Computed values

(101) surface of α-cristobalite SiO2 with 4.9 Q³ silanols/nm², band of the rock of CH3 bonded to N (mixed with the C-C stretch of CH bonded to two C and Hf; the 2nd highest in wavenumber of 3 such; 3 modes per cell) at the reacting site after the step O-H* + HfCp(NMe2)3 → O-Hf(C5H5)(NMe2)2* + HNMe2, cell covering 1.6 square nanometres by r2SCAN+rVV10 (remark: the product may have lower forms) => band composition (share of the assigned motion) 60 %
dissociation of SiH2Br* into SiH2* and Br* on Si-terminated hexagonal MoSi2(10-11) by harmonic transition-state theory on rev-vdW-DF2 (remark: this method missed its lab check on barriers) => log10(kf/s⁻¹) at 200 °C 12.0, log10(kf/s⁻¹) at 300 °C 12.1, log10(kf/s⁻¹) at 400 °C 12.1
amorphous HfO2 film surface with an areal OH density of 6.7/nm², reaction O-[C8H11O2Si]* + Hf(NMe2)4 → O-Hf(NMe2)3* + [C8H11O2Si]NMe2* (Hf(NMe2)4 = tetrakis(dimethylamido)hafnium) at a full inhibitor layer of trimethoxy(phenyl)silane (bound by SiPh(OMe)3 + H* → SiC8H11O2* + CH4O; 2.5 per nm²), less one molecule per cell,, 1.19 nm² periodic slab, gas held at 10 Pa by transition-state theory on r2SCAN+rVV10 (remark: not checked against measurements; an unconfirmed saddle; one patch of a glass that a learned potential made; the product can fall back, so it assumes a further step that takes 1 s; the reference layer relaxed to a lower form; with estimated vibrations) => log10 of the net rate per site in s⁻¹ at 150 °C, ignoring competing reactions -22.9, log10 of the net rate per site in s⁻¹ at 250 °C, ignoring competing reactions -22.5, log10 of the net rate per site in s⁻¹ at 350 °C, ignoring competing reactions -22.3
SiMe3(NMe2) adsorbed on Ru(0001), with a quarter layer of O in hcp hollows (2×2), molecularly adsorbed at 0.99 per nm² by rev-vdW-DF2 => minimum H-Ru distance between adsorbate H and surface Ru 1.91 Å
gaseous H9Si5 (SMILES [SiH]1[SiH2][SiH2][SiH2][SiH2]1) by ωB97M-V//ωB97X-D3(BJ) (remark: not checked against measurements) => adiabatic ionization energy (AIE) 6.61 eV
diamond cubic Si, N_i–C_i complex, charge 0, Cs symmetry, local vibrational mode: the 5th highest of 6, mostly of atoms other than the defect's N and C by r²SCAN => mode frequency (harmonic) 580 cm-1
an O vacancy near the interface of SiO2 on Si3N4, 0.2 Å into the amorphous SiO2 from interface 2, at a site bonded to 2 Si by HSE (remark: one site in one model; the defect moves or rebonds away from this site) => net magnetic moment (spin only) in charge state +1 1 Bohr magnetons, d(Si–Si), shortest across the vacancy in the +1 charge state 3.11 Å, highest Hirshfeld atomic spin density, on Si, q = +1 0.63 Bohr magnetons
the gas-phase oxidative addition IrCp(CO) + Si2H6 → Ir(SiH3)2Cp(CO) by ωB97M-V on a saddle from the learned potential OrbMol-v2 (remark: not checked against measurements; DFT didn't confirm this saddle; strong spin-orbit coupling is left out) => transition-state electronic energy relative to the separated reactants (triplet path) -13.2 kJ/mol
aqueous cleavage of the Si-O bond of Si(OH)3-OSiH3 (a cluster model of SiO2) by water (helped by acetic acid), plus 3 explicit H2O, etchant conc. 1 M, proceeding associatively by LC-ωPBE-D3(BJ)/SMD//B3LYP-D4 (remark: this method missed its lab check) => effective activation Gibbs energy at 25 °C (maximum rise above the lowest preceding minimum, reactants included) 77.9 kJ mol⁻¹, log10(k_Eyring/s⁻¹) per bond at 25 °C with 1 mol/L etchant -0.9
initially bare NiSi(010) surface (Pnma, shortest axis b) at an adsorbed Br coverage of 0.9 nm⁻², reaction 1/2 Br2(g) → Br(surface), simulation cell with a 1.13 nm² cross-section parallel to the surface by RPBE//r2SCAN+rVV10 (remark: not checked against measurements; the starting surface has a lower form) => coverage-averaged reaction energy, 0 → this coverage -1.69 eV
elementary step Al(CH3)I2* + * → Al(CH3)I* + I* on Mo(111) by rev-vdW-DF2 => aluminum-iodine distance in the activated complex (bond being broken) 3.75 Å, absolute value of the transition-state imaginary frequency, frozen slab 28 cm-1, Q_ads^TS (Bader, net) -0.40 e, ΔZPE‡ (forward) 0.00 eV
Si-C bond-breaking step in wet etching of low-k SiCOH (modeled by the Si(OSiH3)3-CH3 cluster) by aqueous OH⁻, plus 3 explicit H2O, etchant conc. 1 M, proceeding associatively by ωB97M-V/C-PCM//B3LYP-D4 (remark: this method missed its lab check) => Gibbs free energy of the reactant complex relative to the separated reactants at 25 °C 46.2 kJ mol⁻¹, activation free energy from the separated reactants to the first transition state (Si–O bond formation) at 25 °C 59.1 kJ mol⁻¹, ΔG of the adduct intermediate with respect to the separate reactants at 25 °C 17.8 kJ mol⁻¹, Gibbs energy at 25 °C of the second transition state, where the Si–C bond is cleaved and hydrogen is transferred, referenced to infinitely separated reactants 132.0 kJ mol⁻¹, G_rel of the product complex (25 °C, reference: infinitely separated reactants) -103.9 kJ mol⁻¹
Al(3 3 5) slab (Fm-3m), off-cut from (111), not reconstructed by LDA on rescaled PBEsol geometries (remark: not checked against measurements) => WF 4.3 eV [experiment: Al (α-Al, fcc, Fm-3m): work function 4.28 eV]
intact Hf–O bond near the amorphous HfO2/amorphous Al2O3 interface, 1.3 Å into the amorphous HfO2 from interface 1, total charge 0, reaction: Hf-O + H2 → Hf-H + H-O by HSE (remark: one path at one site in one model; the bonds that change differ from those named; not checked against measurements) => activation barrier in the forward direction 0.13 eV, activation energy of the reverse reaction 0.87 eV, energy difference between final and initial states, E_f − Ei -0.75 eV
wurtzite GaN with In on 41.7% of the cation sites, stress-free, one quasi-random Ga28In20N48 cell by HSE (remark: not checked against measurements) => squared thickness-mode coupling factor k_t² 2.7 %
reaction Zr(SiCl3)Cl3(g) → Zr(SiCl3)Cl2(g) + Cl(g) by r2SCAN-D4//ωB97X-D3(BJ) (remark: not checked against measurements) => dissociation energy at 0 K 4.62 eV
aqueous conversion of [Ga(HO2)3(H2O)2] (trigonal bipyramidal, singlet, ligand bound by 3 O, protonated at O ×3) to [Ga(HO2)2(H2O2)(OH)(H2O)] (trigonal bipyramidal, singlet, ligand bound by 2 O and 1 OH, protonated at O ×3 and coordinated O), balanced by liquid water; ligand, in any protonation state: peroxide by ωB97M-V/SMD//B3LYP-D4 with no outer waters (remark: not checked against measurements) => standard Gibbs energy change (ΔG°, 25 °C) 4.1 kJ mol⁻¹
Ti5Si3 (P63/mcm), (10-10) surface, outer planes as cut: Si2/Ti2/Ti2/Ti2Si2 at depths of 0.0/0.4/0.9/2.5 Å by optB88-vdW//rev-vdW-DF2 (remark: not checked against measurements) => WF 4.8 eV [experiment: Ti5Si3 (P63/mcm): work function 3.71 eV]
a-In–Ga–Zn–O with cation ratio In:Ga:Zn = 1:3:6, O atom (bonded to 1 In and 3 Zn; 3.37 Å from the defect) at an O vacancy (charge 0; the missing O was bonded to 1 Ga and 3 Zn; nearest metals Ga at 1.6 Å, Zn at 1.6 Å, Zn at 1.9 Å, Zn at 2.5 Å and Zn at 3.3 Å) by HSE06 on r2SCAN geometries (remark: such values missed their lab check; a learned potential made the glass) => oxygen-17 quadrupolar coupling C_Q -2.92 MHz
the 180° domain wall on (31-40) in wurtzite BN, an IDB* with a kink every 3½ cells, whose step moves those kinks, at -2% biaxial strain across the polar axis by r2SCAN+rVV10 (remark: not checked against measurements) => EDW 1003.0 mJ/m², domain-wall sideways-motion barrier per unit area (entire wall advancing one step) 485.6 mJ/m², critical field for barrierless motion of the entire domain wall at 0 K 69 MV/cm, polarisation difference between the two domains separated by the wall 440.2 μC/cm²
(-102) twin boundary in monoclinic ZrO2 by r²SCAN (remark: from thin grains and few k-points, so it can be tenths of an eV off) => highest occupied level relative to the bulk valence band maximum 0.31 eV, lowest empty level relative to the bulk CBM -0.17 eV
beta-Si3N4 (P63/m), Ti_i, charge 0, spin 1, about Ci symmetry, nucleus: Si with 4 N at 1.73 to 1.74 Å, 3.47 Å from the atom with the most spin, mean of 2 alike, the lower in isotropic coupling's size of 2 such by DD-PBE0 on HSE06 geometries (remark: this charge is never the stable one; the isotropic part lacks core polarization) => A_iso(²⁹Si) -2.30 MHz, anisotropic ²⁹Si hyperfine constant b (A∥ = a + 2b) 0.53 MHz
isolated neutral Mn–Ba diatomic system, lowest electronic state found, relative to the separated-atom limit by scalar-relativistic PBE0 (remark: not checked against measurements) => interaction energy ΔE_int at 1.3 Å 40.38 eV, interaction energy ΔE_int at 1.4 Å 26.14 eV, interaction energy ΔE_int at 1.5 Å 17.01 eV, interaction energy ΔE_int at 1.6 Å 11.21 eV, interaction energy ΔE_int at 1.8 Å 4.662 eV, interaction energy ΔE_int at 2 Å 2.143 eV
Zn/Ge co-substituted wurtzite AlN with cation-site fractions of 8.33% Zn and 8.33% Ge, unstressed, disorder represented by a single Al40Zn4Ge4N48 quasirandom cell by r2SCAN+rVV10 (remark: not checked against measurements) => a lattice parameter 3.116 Å, c lattice parameter 5.014 Å
an isolated pair of neutral Ti and As atoms, lowest electronic state found, classical scattering by the repulsive part of the potential, As striking Ti at rest, by laboratory energy by scalar-relativistic r2SCAN (remark: not checked against measurements) => nuclear stopping cross-section Sn(E) at E = 257 eV 463 eV Å², nuclear stopping cross-section Sn(E) at E = 770 eV 841 eV Å², nuclear stopping cross-section Sn(E) at E = 2565 eV 1400 eV Å², nuclear stopping cross-section Sn(E) at E = 7696 eV 2110 eV Å²
Zn0.67Mg0.33O (wurtzite, [V_O] = 6.25% of O sites, uncompensated), 0 GPa, one Zn32Mg16O45 quasirandom supercell, lowest of the unconstrained ferroelectric switching paths found, 48 formula units by HSE06 on r2SCAN+rVV10 geometries (remark: not checked against measurements) => polarization switching barrier 49.7 meV per formula unit
(0001) surface of fluorinated α-Al2O3, 15.3 F atoms/nm², ligand transfer F* + Ga(CH3)3 → CH3* + GaF(CH3)2, which hands CH3 to a top Al atom (originally bonded to 3 O and 3 F), simulation cell with a 1.37 nm² cross-section parallel to the surface by RPBE//r2SCAN+rVV10 (remark: not checked against measurements; other bonds change too) => net reaction energy including product desorption, relative to the separated reactants 1.68 eV, energy of the adsorbed product state with respect to the separated reactants 1.39 eV, desorption energy of the product molecule 0.29 eV
a-InGaZnO4 at a low density of 5.24 g/cm³, Ga atom (with a share of the trapped electrons; neighbours O at 1.86, 1.89 and 1.90 Å; nearest metal In at 2.64 Å; 4.2 Å from the defect) at interstitial H (charge -1; as a hydroxyl; nearest metals Zn at 2.5 Å, Ga at 2.5 Å, In at 2.6 Å, In at 2.7 Å and Zn at 3.0 Å) by LAK ΔSCF on r2SCAN geometries (remark: not checked against measurements; a learned potential made the glass; metals trap two of the electrons, and in HSE06 such forms are almost never as stable as charge +1; includes a lasting rearrangement of the glass; without the cell's charged background, about 0.2 eV higher per unit of positive charge) => Ga 2p binding energy relative to the average for gallium in the defect-free film -0.30 eV
wurtzite BeO (P63mc) by GGA-PBEsol => unit-cell parameter a 2.694 Å, unit-cell parameter c 4.376 Å [experiment: a = 2.69 Å]
NO adlayer on the Al/Ni-terminated NiAl(110) surface, 0.94 nm² of surface per periodic cell by r2SCAN+rVV10//rev-vdW-DF2 (remark: not checked against measurements) => average E_ads at 17.0 adsorbates/nm², negative for exothermic adsorption -1.18 eV
tetragonal (P42/nmc) HfO2 with Sc on 3.12% of the cation sites and Ta on 3.12% of the cation sites, stress-free, one quasi-random Hf30ScTaO64 cell by r2SCAN+rVV10 => ρ 10.403 g/cc
gaseous RuOF2, name: difluorooxoruthenium by CCSD(T)//ωB97X-D3(BJ) (remark: not checked against measurements; a ground state's spin is unsure) => adiabatic ionization energy (AIE) 10.79 eV